Calculated properties

## LiCdTeI (R3m)
PET-OMat-S+D3(BJ) (machine-learned potential) results
shear modulus (Hill average): 7.30 GPa
Young's modulus (Hill average): 19.95 GPa
elastic constant C11: 42.76 GPa
elastic constant C12: 23.17 GPa
elastic constant C13: 16.96 GPa
elastic constant C33: 30.43 GPa

## tin monophosphide (#12)
r2SCAN+rVV10 results
volume: 25.4 Å³/atom

## K2Mg2PAs (P4mm)
DSH results
theoretical band gap: 2.53 eV

## Ti2AlC MAX phase (P63/mmc)
MS2 results
volume: 13.8 Å³/atom

## ZnAlAsSe (R3m), -1% biaxial strain in the (0001) plane
PET-OMAD-S (machine-learned potential) results
energy relative to the unstrained cell: 2.004 meV/atom
mean in-plane stress, positive in tension: -1.431 GPa

## CdRhNiPb (F-43m)
rMS-RPBEl results
density of states within about 0.2 eV of the Fermi level: 0.839 states/eV per atom
mean Fermi velocity: 4.156 10⁵ m/s

## LaFeCo$_2$ (#166)
hybrid DFT (HSE06) results
energy of formation: -0.04 eV/atom

## AlBP2 (P-4m2), +0.5% biaxial strain in the (001) plane
DFT (PBEsol) results
remark: without LO-TO splitting
top optical phonon: 662 cm-1